Computed values

GGA-PBEsol gives a bromine dopant on a chlorine site in RbGeF₂Cl (P2₁/m, #11) (1-in-6 replacement) a ΔE_sub of 0.35 eV.
SOGGA predicts that neutral tin on the platinum site in SnPtO₄ (P2/m, #10) (pure-element reservoirs, 24-atom supercell) (remark: doubtful: it includes the strain energy of another functional's geometry) has an E_form of -3.67 eV.
HSE predicts that LiAg₃Cl₄ (100) (I4̄2m, #121) (film thickness 14.5 Å) has a mean NN distance of 2.410 Å, a slab thickness between the outermost nuclei of 14.86 Å and a shortest interatomic distance d_min of 2.260 Å.
GGA-PBEsol gives neutral aluminum on the scandium site (8-fold site) in Sc₃Cu₂Al (P4/mmm, #123) (pure-element reservoirs, 24-atom supercell) an E_form of 0.06 eV.
r2SCAN+SOC predicts that LaNiCuSi₂ (100) (I4̄m2, #119) (film thickness 8.2 Å) has a work function Φ of 3.87 eV.
HSE12s predicts that Ca₄AuAg₂ (R3̄m, #166) has a density of states within about 0.4 eV of the Fermi energy of 0.594 states/eV per atom.
mBEEF gives Y₂ScGa₆ (101̄0) (P6/mmm, #191) (film thickness 19.0 Å) (remark: doubtful: it includes the strain energy of another functional's geometry) a surface energy per unit area of 1.12 J/m^2.
EAM (force field) gives CoAgCu₅ (R3m, #160) (remark: without LO-TO splitting) a highest Γ-point phonon frequency of 278 1/cm.
PET-MAD-S 1.6 (machine-learned potential) gives CaZr₅N₆ (010) (C2/m, #12) (film thickness 4.9 Å) a surface energy per unit area of 3.47 J/m^2.
rVV10 gives the (100) surface of Al3As2Sb (Pmn21) (12.4 Å film) an ionisation energy of 5.23 eV.
HSE gives an iodine dopant on a tellurium site (site 2 of 3) in Cd₂Zn₂SeTe₃ (P3m1, #156) (1-in-12 replacement) a calculated maximum bandgap in the neighbourhood of the Fermi energy of 0.925 eV and a calculated energy gap between occupied and unoccupied states of 0.000 eV.
PET-OMAD-S (machine-learned potential) gives P substituting for C in Ta2CN (P-6m2) (1 in 8) a ΔE_sub of 0.23 eV.
BEEF-vdW gives an antimony dopant on a tin site in Pd₇Sn (Fm3̄m, #225) (1-in-4 replacement) a ΔE_sub of 0.22 eV.
r²SCAN predicts that Si substituting for Ge in SrPt4Ge12 (Im-3) (8.33% Si) has a density of states within about 0.4 eV of the Fermi energy of 0.455 states/eV per atom.
r2SCAN+SOC gives Y₃Ru₂Zn (110) (P4/mmm, #123) (film thickness 7.2 Å) a density of states within about 0.2 eV of the Fermi energy of 0.930 states/eV per atom.
PBEsol+DMFT gives Ti2Mo2CN3 (P3m1) a maximum dynamically screened moment of a d shell in the paramagnetic state of 0.146 Bohr magnetons and a maximum instantaneous local moment of a d shell of 1.687 Bohr magnetons.
r2SCAN+rVV10 predicts that manganese on a lattice site in hcp Ni (P6₃/mmc, #194) (1-in-36 replacement) has a density of states within about 0.4 eV of the Fermi energy of 1.340 states/eV per atom, a spin polarisation near the Fermi level of -76.82 %, a M_tot per cell of 27.41 Bohr magnetons and a maximum local spin moment of 3.538 Bohr magnetons.
GGA-PBEsol predicts that a silicon dopant on an antimony site (site 2 of 2) in Ga₂Al₂As₃Sb (Cm, #8) (1-in-6 replacement) (remark: doubtful) has a ΔE_sub of 0.35 eV.
HSE12 predicts that Cd₂ZnSe₃ (110) (Cmc2₁, #36) (film thickness 8.2 Å) has a CBM depth below vacuum of 3.71 eV.
HSE12s predicts that NaBeP (112̄0) (P6̄m2, #187) (film thickness 14.6 Å) has an ionisation energy of 4.28 eV.
r²SCAN gives a cobalt dopant on a nickel site in CuNiP (F4̄3m, #216) (1-in-8 replacement) a density of states within about 0.4 eV of the Fermi energy of 0.588 states/eV per atom.
r²SCAN gives YNbSn (P4/nmm, #129) a density of states within about 0.4 eV of the Fermi energy of 0.762 states/eV per atom.
GGA-PBEsol predicts that NbMnFeAl (110) (F4̄3m, #216) (film thickness 6.2 Å) has a mean NN distance of 2.487 Å, a slab thickness between the outermost nuclei of 4.380 Å and a shortest interatomic distance d_min of 2.420 Å.
r²SCAN predicts that a tantalum dopant on a molybdenum site in Zn₃MoN₄ (Pmn2₁, #31) (1-in-4 replacement) has a lattice parameter a of 6.512 Å, a b-axis lattice constant of 5.636 Å, a unit cell dimension c of 5.307 Å, a mean dopant-site bond length (CN = 4) of 1.942 Å and a change in average atomic volume of 0.630 %.
HSE12 gives a strontium dopant on a calcium site in a sheet of CaHI (x_Sr = 12.5%) a CBM depth below vacuum of 2.24 eV.
SevenNet-l3i5 (machine-learned potential) predicts that V₈Ga₄B₃C (R3m, #160) has a formation energy per atom of -0.38 eV per atom.
HISS predicts that Ru₂CoAl₂ (001) (I4/mmm, #139) (film thickness 21.1 Å) has a calculated VBM–CBM gap of 0.00 eV.
HSE predicts that ZrNbO4F (P2221) has a calculated maximum bandgap in the neighbourhood of the Fermi energy of 4.704 eV and a calculated energy gap between occupied and unoccupied states of 4.704 eV.
r2SCAN-L predicts that Sc2SiS (R-3m) has a density of states within about 0.2 eV of the Fermi energy of 0.274 states/eV per atom and an average vF of 4.561 10⁵ m/s.
GGA-PBEsol predicts that the (110) surface of MgRhCuSn (F-43m) (4.4 Å film) (remark: doubtful) has a density of states within about 0.2 eV of the Fermi energy of 0.586 states/eV per atom.
PET-OMat-S (machine-learned potential) gives the (100) surface of La5PAs4 (Immm) (6.5 Å film) a surface energy per unit area of 1.14 J/m^2.
r2SCAN+D3(BJ) predicts that Cd₅OS₄ (I4̄m2, #119) has an atomic volume of 22.8 A^3/atom.